Simulation summary

[optB88-vdW//rev-vdW-DF2] the reaction CH2CH* + O* → C2H2* + OH* on Ru(10-15) (remark: not checked against measurements): reaction energy (each species adsorbed separately) = -0.23 eV
[optB88-vdW//rev-vdW-DF2] IrF6* + AlH2* → IrF5* + AlH2F* on Ir(111) (remark: this method puts whole depositions too far uphill; a bond is so stretched that an adsorbate may be little more than its pieces): reaction energy (each species adsorbed separately) = -3.03 eV